DFT results

Within rev-vdW-DF2//r²SCAN+rVV10, the reaction Hf(NMe2)4 → C8H23HfN4* + H* (by C-H scission; Hf(NMe2)4 = tetrakis(dimethylamido)hafnium) at a full inhibitor layer of chlorotrimethylsilane (bound by SiMe3Cl → SiC3H9* + Cl*; 2.0 per nm²), less one molecule per cell, on clean W(110) (slab cell with a surface area of 1.48 nm²) (remark: not checked against measurements; an unconfirmed saddle; the inhibitors move aside, over an unknown barrier) is found to have a transition-state energy relative to the separated reactants of -1.62 eV, an activation energy Ea referenced to the adsorbed state of 0.39 eV and a shift of the transition-state energy by the inhibitor, inhibited less uninhibited surface, each at its best site of 1.42 eV. Within r²SCAN+rVV10, the band of the symmetric N-H stretch of hydrogen-bonded NH2 bonded to Si (one mode per cell) at the reacting site before the step N-MoCl4* + NH3 → N-MoCl3(NH2)* + HCl (earlier: MoCl5 binds at N-H and loses Cl as HCl; one surface proton had also moved) on (0001)-oriented β-Si3N4 with 6.0 NH2 and 6.0 NH surface species per nm² (A_cell = 1.5 nm²) is found to have a mean length of the bonds involved in the stretch of 1.014 Å, a Cartesian force constant of the bonded pair projected onto the bond axis of 40.6 eV/Å² and a hydrogen-bond length from H to Cl or N of 2.43 Å. Within scalar-relativistic CCSD(T), an isolated pair of neutral Xe and La atoms (lowest electronic state found, relative to the separate atoms) (remark: not checked against measurements) is found to have an interatomic potential energy U(r) at r = 0.4 Å of 7436.7 eV, an interatomic potential energy U(r) at r = 0.45 Å of 5316.1 eV, an interatomic potential energy U(r) at r = 0.5 Å of 3836.7 eV, an interatomic potential energy U(r) at r = 0.6 Å of 2107.3 eV, an interatomic potential energy U(r) at r = 0.7 Å of 1287.1 eV and an interatomic potential energy U(r) at r = 0.8 Å of 816.2 eV. The etch step (*Si)(*SiH)2Si(OH) + H2O(g) → (*Si)(*SiH)Si(OH)2 + *SiH2 (H2O breaking the Si-Si chain bond) on (110) surface of silicon with every outermost atom terminated by a single hydrogen atom (1.25 nm² slab model) was studied in transition-state theory on HSE06-D3(BJ)//r²SCAN+rVV10 (remark: r2SCAN+rVV10 missed its lab check on barriers), where its log10 of the rate of passage through the TS in s⁻¹ per free site from the gas-phase reactant at 1 Torr and 25 °C equals -30.3, its log10 of the rate of passage through the TS in s⁻¹ per free site from the gas-phase reactant at 1 Torr and 250 °C equals -16.4, its log10 of the rate of passage through the TS in s⁻¹ per free site from the gas-phase reactant at 1 Torr and 600 °C equals -8.9, its log10(k/s⁻¹) for barrier crossing from the adsorbed state at 25 °C equals -25.9, its log10(k/s⁻¹) for barrier crossing from the adsorbed state at 250 °C equals -10.1 and its log10(k/s⁻¹) for barrier crossing from the adsorbed state at 600 °C equals -1.6. the aqueous cleavage of the Si-C bond of SiF3-CH3 (a cluster model of a low-k organosilicate) by water (1 further explicit water, in pure water, associative path) was studied in DLPNO-CCSD(T)/CBS//B3LYP-D4 plus ωB97M-V/SMD solvation (remark: this method missed its lab check), where its G(reactant complex) − G(separated reactants) at 25 °C equals 21.7 kJ/mol, its Gibbs energy of the first transition state relative to the separated reactants (2 Si-O bonds form, 25 °C) equals 75.1 kJ/mol, its ΔGIM relative to the sum of the isolated reactants (adduct intermediate, T = 25 °C) equals 73.0 kJ/mol, its G(TS2) − ΣG(isolated reactants) for Si–C bond breaking with H transfer at 25 °C equals 197.7 kJ/mol and its G(product complex) − G(separated reactants) at 25 °C equals -64.2 kJ/mol. Within DFT-r2SCAN, the O_i–O_i defect pair in Cu (Fm-3m) (periodic simulation cell of 108 sites) (remark: not checked against measurements; only an order of magnitude, with no vibrational entropy) is found to have an equilibrium log₁₀[c_pair/(c1 c2)] in dilute solution at 100 °C (c1 and c2 for unpaired atoms, all concentrations per host atom) of 5.4 and an equilibrium log₁₀[c_pair/(c1 c2)] in dilute solution at 400 °C (c1 and c2 for unpaired atoms, all concentrations per host atom) of 3.4. Within PBE0-D3(BJ)/SMD//B3LYP-D4, the aqueous cleavage of the Si-O bond of Si(OH)3-OSO2OH (a cluster model of SiO2 in sulfuric acid) by H3PO4 (explicit solvation by 3 further H2O, 1 mol dm⁻³ etchant, by an associative mechanism) (remark: this method missed its lab check; in ωB97M-V/SMD it lies below a neighboring minimum, so is no barrier from that side) is found to have a G_rel of transition state 2 (H transfer and Si–O bond rupture, 25 °C, zero at the isolated reactants) of -8.0 kJ/mol. Within DFT (LDA), gallium-doped wurtzite Al0.67Sc0.33N (8.33% of cation sites) ((0001) thin film under -3% biaxial strain, one quasirandom Al28Sc16Ga4N48 supercell) (remark: not checked against measurements) is found to have a piezoelectrically stiffened longitudinal sound velocity along the c axis of 8.97 km/s. An oxygen divacancy (VO–VO) in N2OSi2 (Cmc2_1) (charge +1, spin 1/2, about Cs symmetry, nucleus: Si with 3 N at 1.69 to 1.70 Å, with the most spin, mean of 2 alike) was studied in PBEsol on HSE06 geometries (remark: this charge is never the stable one; the isotropic part lacks core polarization), where its ²⁹Si Fermi contact term equals -164 MHz and its ²⁹Si dipolar hyperfine coupling T (A∥ = a_iso + 2T) equals -20.0 MHz. CH2OH* → HCHO* + H* on Co/Si-terminated CoSi(100) was studied in rev-vdW-DF2 (remark: not checked against measurements), where its energy of reaction with all species adsorbed separately equals -0.30 eV. a 0°-aligned MoSe2 bilayer undergoing interlayer slip from AbA-BcB to AbA-CaC stacking (in-plane lattice strained -1% along both axes, site letters run upward, cations lowercase and anions uppercase) was studied in HSE06-D3(BJ) on r²SCAN+rVV10 geometries (remark: not checked against measurements), where its change in the potential step ΔV = V(vacuum above) − V(vacuum below) equals 87.5 mV and its switchable out-of-plane polarization P_2D (half the absolute change in dipole per area) equals 0.388 pC/m. Within r²SCAN+rVV10, pseudomorphic Pd on V(100) is found to have a film strain from lattice mismatch, own FCC (100) reference (+ = tensile, − = compressive) of 8.2 % and a misfit strain εm, bcc (100) reference at equal volume per atom (tensile positive) of -3.6 %.